{"formula": "AlZn₃Ca", "sg": "I4mm, #107", "xc": "r2SCAN meta-GGA", "mean density of states in a window of roughly ±0.2 eV centred on EF [states/eV per atom]": 0.393, "direction-averaged Drude plasma frequency [eV]": 6.771, "bare in-plane plasma frequency ωp,ab [eV]": 6.552, "Drude plasma energy ħω_p along the c axis [eV]": 7.189, "⟨ρλ⟩ (orientational average) [10⁻¹⁶ Ω m²]": 10.34, "in-plane ρλ product [10⁻¹⁶ Ω m²]": 10.36}
{"formula": "Pd₂LaSr", "sg": "P4/mmm, #123", "xc": "DFT (PBEsol)", "mean density of states in a window of roughly ±0.2 eV centred on EF [states/eV per atom]": 0.495, "Voigt–Reuss–Hill shear modulus [GPa]": 21.13, "modulus of elasticity (Hill average) [GPa]": 56.25, "second-order elastic constant C11 [GPa]": 92.85, "second-order elastic constant C12 [GPa]": 42.64, "second-order elastic constant C13 [GPa]": 33.60}
{"formula": "La₂AsSe", "sg": "P4/mmm, #123", "xc": "DFT (PBEsol)", "mean density of states in a window of roughly ±0.2 eV centred on EF [states/eV per atom]": 0.389, "Fermi-surface average of vF [10⁵ m/s]": 6.603, "Voigt–Reuss–Hill shear modulus [GPa]": 41.77, "modulus of elasticity (Hill average) [GPa]": 105.8, "second-order elastic constant C11 [GPa]": 128.4, "second-order elastic constant C12 [GPa]": 78.35}
{"formula": "IrBaGe", "sg": "P4/nmm, #129", "case": "(001) plane strained biaxially by +1.5%", "xc": "HSE06 hybrid DFT", "remark": "doubtful: it relaxed to a cell whose proportions differ from the given one's by over 8%", "mean density of states in a window of roughly ±0.2 eV centred on EF [states/eV per atom]": 0.602, "E(ε) − E(0) [meV/atom]": 5.802, "mean in-plane stress (negative in compression) [GPa]": 2.014}
{"formula": "Zr2WIn", "sg": "P4/mmm", "xc": "HSE06 hybrid DFT", "mean density of states in a window of roughly ±0.2 eV centred on EF [states/eV per atom]": 0.415, "Fermi-surface average of vF [10⁵ m/s]": 5.218, "Voigt–Reuss–Hill shear modulus [GPa]": 52.92, "modulus of elasticity (Hill average) [GPa]": 140.0, "second-order elastic constant C11 [GPa]": 223.3, "second-order elastic constant C12 [GPa]": 100.4}
{"formula": "CuZnV₃", "sg": "I4mm, #107", "xc": "r²SCAN+SOC", "mean density of states in a window of roughly ±0.2 eV centred on EF [states/eV per atom]": 0.626}
{"formula": "NiCo₃NbTa", "sg": "R3m, #160", "xc": "r2SCAN meta-GGA", "mean density of states in a window of roughly ±0.2 eV centred on EF [states/eV per atom]": 1.250}
{"formula": "Ag₅Rh", "sg": "P4/mmm, #123", "xc": "TM", "mean density of states in a window of roughly ±0.2 eV centred on EF [states/eV per atom]": 0.630, "near-EF spin polarization [%]": -36.78, "largest atomic spin magnetic moment [μB]": 0.655}